First-principles data

Formula  Space group  System  Method  Remark  Result  measured
Ag2PbBr4  I4/mmm  -  r2SCAN, harmonic  -  lowest optical phonon at Γ (negative if imaginary) by r2SCAN 23 cm⁻¹; highest phonon at Γ without the LO shift by r2SCAN 116 cm⁻¹; lowest phonon among the waves that double the cell (negative if imaginary) by r2SCAN -28 cm⁻¹; most imaginary phonon (negative, or 0 if there is none) by r2SCAN -28 cm⁻¹; top of the phonon spectrum by r2SCAN 162 cm⁻¹  -
RaBeBr4  I41/a  -  LDA  -  depth of absorption at 30.4 nm by TDDFT 105.4 nm; depth of absorption at 58.4 nm by TDDFT 12.1 nm; reflectance at 30.4 nm by TDDFT 0.35 %; reflectance at 58.4 nm by TDDFT 8.9 %; depth of absorption at 30.4 nm over that at 58.4 nm 8.7  -
SrCd2SbAs  P21/m  -  r2SCAN+rVV10  -  formation energy -0.70 eV per atom  -
beta-antimony tribromide  -  -  r2SCAN+D4  -  frequency of ¹²¹Sb's highest NQR line 84.0 MHz  -
LuGa5  Cmmm  -  r²SCAN  -  density 8.03 g/cm³; cohesive energy 3.31 eV/atom; states at Fermi level 0.37 per eV per atom  -
SnSiO4  I4_1/amd  -  r²SCAN  -  density-of-states mass of the electrons 0.30 mₑ; electron mass in the lightest direction 0.30 mₑ; electron mass in the heaviest direction 0.32 mₑ; electrons' distance to the next band at their edge 2.04 eV; density-of-states mass of the holes 2.99 mₑ; hole mass in the lightest direction 1.87 mₑ  -
CsGeF3  R3m  -  r²SCAN  -  volume 21.3 Å³ per atom  -
Cd3(SeO3)2(SeO4)  P2_1  -  r²SCAN  -  computed Kane energy of the transition across the least direct gap 0.02 eV  -
Na4MoRh6Sb6  Im-3m  -  a learned potential, Reuss's bound at 300 K, on a structure that the potential relaxed and DFT didn't  -  Reuss bulk modulus at 300 K by a learned potential 104 GPa  -
MnSn2F6  Fmm2  -  a switching path (energies and Berry phases in r2SCAN+rVV10)  -  ideal switching field 11.1 MV/cm  -
rock salt lead selenide  Fm-3m  -  r2SCAN with spin-orbit coupling  -  inversion energy by r2SCAN (negative if inverted) 0.05 eV  -
K4CO4  I-4  -  r²SCAN  -  volume 16.2 Å³ per atom  -
tin(II) bromide iodide (SnIBr)  Pnma  -  optB86b-vdW  -  computed band gap 2.24 eV  -
HfSeI2  C2/m  -  GGA-PBE  -  holes' distance to the next band at their edge 0.24 eV; holes' least distance to the next band, among the states near their edge 0.08 eV; limited density-of-states mass of the electrons 0.85 mₑ  -
TiSnO4  Pnc2  temperature: 300  Boltzmann equation in PET-MAD, on a structure that the potential relaxed and DFT didn't  -  share of the lattice thermal conductivity that is tunnelling between modes at 300 K by the Boltzmann equation in a learned potential 3 %; share of the heat-carrying phonons' scattering that is by four-phonon collisions at 300 K by the Boltzmann equation in a learned potential 3 %; free path beyond which half of the heat is carried at 300 K by the Boltzmann equation in a learned potential 44.1 nm  -
HgCdS2  C2/c  -  HSE  -  computed least direct gap 2.32 eV  -
CsTlF4  P4/mmm  -  r²SCAN  -  density 5.29 g/cm³; energy above competing phases 48 meV/atom; cohesive energy 3.41 eV/atom  CsTlF4 (Pca21): density = 5.86 g/cm³ (X-ray)
K2PtAt6  I4/mmm  -  HSE  -  computed band gap 0.06 eV  -
Hf2O3F2  Pmma  -  a learned potential, on a structure that the potential relaxed and DFT didn't  -  volume by a learned potential, on a structure that it relaxed and DFT didn't 13.82 Å³ per atom; formation energy by a learned potential, on a structure that it relaxed and DFT didn't -3.855 eV per atom; energy above rivals by a learned potential, on a structure that it relaxed and DFT didn't 102 meV per atom  -
KAuMoO4  C2/c  -  r2SCAN+rVV10  without LO-TO splitting  highest zone-center phonon 953 cm⁻¹  -
MgSn4Te5  I4/m  temperature: 300  PET-OMAD, anharmonic (SCPH), static frequency at 300 K (on a structure that the potential relaxed and DFT didn't)  -  static frequency of the lowest optical mode at Γ at 300 K by SCPH in a learned potential 38 cm⁻¹  -
CaMg2GaN3  R3m  -  r2SCAN, of the electrons alone, at long wavelengths  -  refractive index 2.390; birefringence 0.019  -
LiTaOF4  P1  -  GW (G₀W₀@r2SCAN)  -  computed band gap 7.70 eV  -
BiCuSCl2  Cmc21  -  HSE  -  magnetic moment 0.00 μB per atom  -
BaScHO2  P4/mmm  -  r2SCAN+rVV10  -  density 5.17 g/cm³; energy above competing phases 47 meV/atom; cohesive energy 5.65 eV/atom  -
palladium(II) bromide (PdBr2)  Pnnm  -  r2SCAN+rVV10  -  highest vibration at Γ, without the longitudinal shift 255 cm⁻¹; frequency of the strongest Raman line 194 cm⁻¹; scattering efficiency of the strongest Raman line above 50 cm⁻¹ 11673.4 10⁻⁹ per cm and steradian; scattering efficiency of all the Raman lines above 50 cm⁻¹, longitudinal ones aside 18260.7 10⁻⁹ per cm and steradian; share of the strongest Raman line in the area of all above 50 cm⁻¹, longitudinal ones aside 64 %  -
NbSbO4  Pna2_1  -  r²SCAN  -  static dielectric constant 64.0  -
TeO2  P21  -  HSE  -  computed band gap 4.70 eV  TeO2 (amorphous): optical gap = 3.37 eV
IrPS  Pmn21  start: r²SCAN  G₀W₀@r2SCAN  -  least direct gap by G0W0 from r2SCAN 2.29 eV; excess of the least direct gap over the band gap by G0W0 from r2SCAN 0.42 eV  -
BaPd5  P6/mmm  -  r²SCAN  -  phonon-limited resistivity at 300 K 28.0 μΩ cm  -
tetragonal scheelite bismuth vanadate  -  -  r²SCAN  -  electron effective mass 1.36 electron masses  -
AgAuBr2  C2/m  -  vdW-DF-cx  -  density 6.91 g/cm³; energy above competing phases 51 meV/atom  -